formula; case; functional; remark; overall reaction energy per atom removed [eV]
alpha-AlF3 (01-12), 6-fold coordinated site; reaction Al* + 3 F* + SiI4(g) → Al vacancy + AlF2I(g) + SiFI3(g) at a top Al atom (originally bonded to 6 F), 1.92 nm² cell; ωB97M-V//r2SCAN+rVV10; r2SCAN+rVV10 missed its lab check on which materials etch; 5.27